When the point defect Co_{Nb} in M-yttrium orthoniobate (1 in 4) is calculated with BEEF-vdW, the net spin moment of the cell is 4 μB and the largest spin moment on one atom is 2.329 μB. We ran TASK on the point defect S_{I} (site 2 of 2) in Na2GaI3 (Immm) (1 in 27) and found that its net spin moment of the cell is 0.971 μB and its largest spin moment on one atom is 0.155 μB. When the point defect Li_{Zn} in dizinc titanate (Fd-3m) (1 in 8) is calculated with r2SCAN+D3(BJ) (remark: doubtful: the moment doesn't fit the electron count, so bands are partly filled on this k-mesh), the net spin moment of the cell is 0.784 μB and the largest spin moment on one atom is 0.056 μB. When the point defect Pb_{Al} in aluminium orthovanadate (F-43m) (1 in 8) is calculated with PBEsol+U, the net spin moment of the cell is 1 μB and the largest spin moment on one atom is 0.226 μB.